First-principles data

We ran CCSD(T)//ωB97X-D3(BJ) on the gas-phase ion-pair formation e⁻ + RuH → Ru⁺ + H⁻ + e⁻ (remark: not checked against measurements; includes a large, rough spin-orbit shift; an atom's spin-orbit lowering may be too small) and found that its thermochemical threshold energy at 0 K is 9.12 eV.

When Ge on Si's site in β-Si3N4 (P63/m) (charge -2, Ge relaxed off the site, like an interstitial beside a vacancy, no free-carrier scattering, 1e20 defects/cm³) is calculated with HSE06 (partly with r2SCAN force constants) + T-matrix and Boltzmann transport (remark: the same calculation in r2SCAN missed its lab check on dopants that give free carriers; the defect's scattering is probably a little low; this method makes the pure crystal's conductivity far too high), the mean phonon-defect scattering rate from the force-constant change alone (2 THz) is 0.73 ns⁻¹, the mean phonon-defect scattering rate from the force-constant change alone (3 THz) is 9.8 ns⁻¹, the mean phonon-defect scattering rate from the force-constant change alone (4 THz) is 13 ns⁻¹, the mean phonon-defect scattering rate from the force-constant change alone (6 THz) is 180 ns⁻¹, the mean phonon-defect scattering rate from the force-constant change alone (8 THz) is 160 ns⁻¹ and the mean phonon-defect scattering rate from the force-constant change alone (12 THz) is 150 ns⁻¹.

We ran PBEsol on HSE06 geometries on a V_Zn-Al_Zn pair in zinc oxide (ZnO) (charge +1, spin 1, about Cs symmetry, nucleus: Zn with 4 O at 1.93 to 2.01 Å, 2.01 Å from the atom with the most spin, mean of 2 alike) and found that its quadrupole coupling eQVzz/h of ⁶⁷Zn is 8.49 MHz and its net spin on the atom (in its Voronoi cell) is 0.020 electrons.

When the Zr_Si defect in 4H-silicon carbide (4H polytype, charge 0, on the Si site with 4 C at 1.88 to 1.89 Å, atom: C with 4 Si at 1.91 to 1.93 Å and 1 Zr at 3.01 Å, 3.0 Å from the defect) is calculated with HSE06 ΔSCF on r2SCAN geometries (remark: such values missed their lab check), the core-level C 1s binding-energy shift (relative to the same site in the perfect crystal) is 0.24 eV and the core-level C 1s binding-energy shift (relative to the mean over C's sites in the perfect crystal) is 0.27 eV.

When an In atom (bonded to 5 O at 2.04 to 2.21 Å) in a-InGaZnO (In:Ga:Zn = 3:1:2) (quenched sample no. 3, free of defects) is calculated with r²SCAN (remark: such values missed their lab check, which had only other elements; a learned potential made the glass; the sign means little, as η is near 1), the quadrupole coupling C_Q of ¹¹⁵In is -283 MHz and the field-gradient asymmetry η is 0.92.

We ran ωB97X-D3(BJ) on gaseous MoO2Cl2(OH2) (name: aquadichlorodioxomolybdenum) and found that its zero-point energy is 0.945 eV, its lowest harmonic wavenumber is 63 cm-1 and its highest harmonic wavenumber is 3920 cm-1.

We ran PBE0-D3(BJ)/SMD//B3LYP-D4 on Ge–Ge bond rupture on H₂O attack in aqueous medium (germanium represented by the cluster GeH₂(GeH₃)–GeH₃) (+3 explicit H2O, pure H2O, direct, no adduct) (remark: this method missed its lab check; the change with temperature is unreliable; rough, as its top isn't a saddle; ωB97M-V's barriers for Ge and SiGe are far above those from measured etch rates) and found that its log10 of the Eyring rate per bond in s⁻¹ (80 °C, in pure water) is -13.8 and its log10 of the Eyring rate per bond in s⁻¹ (160 °C, in pure water) is -10.2.

We ran r2SCAN+rVV10//rev-vdW-DF2 on the reaction 11 NiSi2(s) + NiCp2(g) → 12 NiSi(s) + 10 SiC(s) + 5 H2(g) (remark: this method missed its lab check, putting depositions too far uphill) and found that its electronic reaction energy is -8.64 eV, its reaction free energy with each gas at 1 bar (200 °C) is -10.99 eV, its reaction free energy with each gas at 1 bar (300 °C) is -11.25 eV and its reaction free energy with each gas at 1 bar (400 °C) is -11.52 eV.

We ran RPBE on substitutional Sb on Si sites at the (111) twin boundary of MnP-type NiSi (area per solute atom of 1.14 nm²) (remark: not checked against measurements; the cut leaves faces that lie above the crystal's plain ones) and found that its Rice-Wang change in the work of separation per solute atom (negative if embrittling) (solute left where the cleavage finds it) is -1.44 eV.

When the gas-phase dissociative ionization e⁻ + InMe3 → InMe2 + CH3⁺ + 2 e⁻ is calculated with CCSD(T)//ωB97X-D3(BJ) (remark: not checked against measurements), the thermochemical threshold energy at 0 K is 12.52 eV.

We ran harmonic transition-state theory on rev-vdW-DF2 on the reaction CCHCHCCCO* → CCHCHCC* + CO* on Mo(111) (remark: this method missed its lab check on barriers; the barrier may be too low, as DFT didn't follow the whole path) and found that its log10 of the forward rate constant in s⁻¹ (200 °C) is 6.5, its log10 of the forward rate constant in s⁻¹ (300 °C) is 7.7, its log10 of the forward rate constant in s⁻¹ (400 °C) is 8.6 and its log10 of the backward rate constant in s⁻¹ (300 °C, per site at unit coverages) is 4.6.

We ran HSE06 on polar orthorhombic Hf₀.₅Zr₀.₅O₂ (space group 29) with cation-site Al at 18.8% and compensating O vacancies on 4.69% of the O sublattice (no applied stress, one SQS realization with cell contents Hf₁₃Zr₁₃Al₆O₆₁) and found that its mean static permittivity (at fixed strain) is 23.0, its static permittivity along the long axis a (at fixed strain) is 20.5, its static permittivity along b (at fixed strain) is 23.5 and its static permittivity along the polar axis c (at fixed strain) is 25.0.

We ran LAK on r2SCAN geometries on an O atom (bonded to 1 In and 3 Ga; 2.89 Å from the defect) at interstitial H (charge -1; as a hydroxyl; nearest metals Ga at 2.4 Å, In at 2.5 Å, Ga at 2.6 Å, In at 2.6 Å and In at 2.7 Å) in amorphous In-Ga oxide (In:Ga = 2:1) (remark: such values missed their lab check; a learned potential made the glass; metals trap two of the electrons, and in HSE06 such forms are almost never as stable as charge +1) and found that its quadrupole coupling C_Q of ¹⁷O is 2.48 MHz.

When the band of the Si-O stretch of O bonded to Hf and Si (mixed with the motion of the slab's own bonds; one mode per cell) at the reacting site after the step O-H* + Hf(MeCp)2Me(OMe) → O-Hf(MeCp)2(OMe)* + CH4 on Q³ α-cristobalite SiO₂(101) surface (4.9 SiOH nm⁻²) (A_cell = 1.6 nm²) is calculated with PBEsol (remark: not checked against measurements; the product may have lower forms), the infrared intensity (per cell, field normal to the surface) is 240 km/mol.

When Hf on Co's site at the basal ⟨a⟩ edge dislocation in Co (P63/mmc) (Burgers vector 1/3⟨11-20⟩, line along ⟨1-100⟩, glide plane (0001), one defect per 8.7 Å of line) is calculated with RPBE, the distance from Hf to its nearest atom (at the core) is 2.57 Å, the Löwdin charge of Hf (at the core) is -0.28 e, the Hirshfeld moment of Hf (at the core) is 0.41 μB, the distance of its best site from the core's centre is 2.2 Å and the excess Voronoi volume of its best site in the clean core is 5.4 %.

We ran r2SCAN on r2SCAN+rVV10 geometries on a C atom (in C2H6N; bonded to 3 H and N; one of 2 alike) of the adsorbed product of the step Hf(NMe2)4 → Hf(NMe2)3* + NMe2* on clean Ge(100)-p(2×2) surface with asymmetric dimers (at a coverage of 0.78/nm²) (remark: the product may have lower forms) and found that its Bader charge of C (ground state) is 0.35 e, its Bader charge of C (with the core hole, counting its charge) is -0.77 e, its adsorbate's gain of Bader electrons with the core hole (which overstates the charge transfer) is 0.19 and its range of the initial-state C 1s shifts over the like atoms (highest less lowest) is 0.07 eV.